{"compound": "O7 Sc1 Si2 Y1", "space_group": "C2", "method": "DFT (PBE)", "remark": "without LO-TO splitting", "highest optical phonon frequency at Γ [cm^-1]": 1026}
{"compound": "P4 Sr3", "space_group": "Fdd2", "method": "HSE06@PBE", "theoretical VBM–CBM gap [eV]": 1.50}
{"compound": "Ba2 La1 O6 Sb1", "space_group": "R-3", "system": "+0.75% shear strain between [1-100] and [11-20]", "method": "HSE06@PBE", "remark": "doubtful: the k-points may have missed a band edge, or a crossing of bands", "theoretical Eg (direct) [eV]": 6.040}
{"compound": "Br6 Cu1 Na2 Pb1", "space_group": "Fm-3m", "method": "PET-OMat-S (machine-learned potential)", "ΔEf [eV per atom]": -0.96}